Simulation summary

crystal; space group; system; method; remark; result
LaBiO₄; P2/c; -; HSE06+D3; -; calculated band gap 2.58 eV
Be₃AsN(210); Pm-3m; -; DFT-r2SCAN; perhaps lowered by a distortion; surface energy 0.02 J/m²
Zr4C3N; R-3m; -; DFT-r2SCAN; -; bulk modulus 237 GPa
In₂P₃N₇; Cmc2₁; -; DFT-HSE06; -; calculated band gap 1.28 eV
W5ReSi12; Cmme; -; DFT-r2SCAN; -; "energy above competing phases 29 meV/atom; cohesive energy 6.04 eV/atom; states at Fermi level 0.13 per eV per atom"
TlAuS₂; P4bm; -; DFT-r2SCAN; -; net moment 0.00 μB per atom
rorisite (calcium chloride fluoride); -; -; DFT-r2SCAN; -; energy of formation -3.52 eV per atom
Bi₈Ga₁₄TiRuO₃₆; P2; -; r2SCANh; -; energy of formation -1.86 eV per atom
Hf₁₁Ti₃₅AlSi; Pm; -; DFT-r2SCAN; -; "density 6.98 g/cm³; energy above competing phases 71 meV/atom; cohesive energy 5.06 eV/atom; states at Fermi level 0.89 per eV per atom"
zinc-blende aluminium phosphide; F-43m; -; HSE06 with spin-orbit coupling where it matters, averaged at 300 K; -; mean hole mass in HSE06 0.69 mₑ
TiSb; P213; -; DFT-r2SCAN; -; "density 7.18 g/cm³; energy above competing phases 34 meV/atom; cohesive energy 4.15 eV/atom; states at Fermi level 0.53 per eV per atom"
V₅Mn₄Fe₂(110); I4/mmm; -; DFT-r2SCAN; -; work function 4.55 eV
KPb₁₂MoS₁₄(3-1-24); R-3; -; DFT-r2SCAN; -; surface energy 0.27 J/m²
RbIn₃Mo₁₂Se₅S₇; Pm; -; r2SCAN+rVV10; -; "density 6.11 g/cm³; energy above competing phases 36 meV/atom; cohesive energy 4.78 eV/atom"
LiVO₂; P6₃/mmc; -; DFT-r2SCAN; -; net moment 0.00 μB per atom
LiZnAlAs2; P-4m2; -; DFT-r2SCAN; -; "density 4.28 g/cm³; energy above competing phases 55 meV/atom; cohesive energy 3.04 eV/atom"
Mg₂TlIn₅Si₂As₂P₈; P-42₁m; -; DFT-r2SCAN; -; calculated band gap 0.91 eV
SrHfN₂; P6₃/mmc; -; DFT-r2SCAN; -; bulk modulus 166 GPa
neodymium aluminate perovskite; R-3c; -; DFT-r2SCAN; -; "shear modulus 128 GPa; Young's modulus 318 GPa"
OsIr; P4/nmm; -; DFT-r2SCAN; -; energy of formation 0.04 eV per atom
CdZnTeSe; R3m; interstitial H; r2SCAN, against HSE06's band edges; -; "defect's donor level, below the conduction-band bottom 0.36 eV; defect's acceptor level, above the valence-band top 1.24 eV; defect's deepest level, from the nearer band edge 0.36 eV; formation energy of interstitial H⁺ at the valence-band top 0.98 eV"
MgTi3C2N2; R-3m; (01-18) surface; DFT-r2SCAN; -; surface energy 1.48 J/m²
VRu₃Ir₂; P1; -; DFT-r2SCAN; -; calculated band gap 0.00 eV
Tl₂Hf₅TaSb₃S₁₈(0001); P321; -; DFT-r2SCAN; may be polar; surface energy 0.14 J/m²
Co₂Al₂Te₅; P6₃/mmc; -; r2SCAN+rVV10; the magnetic order is undecided; net moment 0.27 μB per atom
Cu₄Se₃; P6₃/m; -; DFT-r2SCAN; -; "density 5.39 g/cm³; energy above competing phases 31 meV/atom; cohesive energy 3.47 eV/atom; states at Fermi level 0.77 per eV per atom"
Sr₅LaAlHf₃Ge₂O₁₈; P3; -; DFT-r2SCAN; -; "density 7.09 g/cm³; energy above competing phases 20 meV/atom; cohesive energy 6.40 eV/atom"
TaW₃C₃; R3m; no spin; DFT-r2SCAN; -; volume 11.5 Å³ per atom
Hf₈ON₇; Fm-3m; -; DFT-r2SCAN; -; volume 11.6 Å³ per atom
Cd₄SeS₃; R-3m; substitutional chlorine impurity at the sulfur site; the study of a defect (r2SCAN, against HSE06's band edges); -; defect's formation energy in mid-gap, under the growth that favours it -0.79 eV
Na2ReO4; I4/mmm; -; DFT-r2SCAN; -; energy of formation -1.87 eV per atom
Ca₄Fe₁₄O₂₅(10-17); R32; -; r2SCAN+U; -; surface energy 1.29 J/m²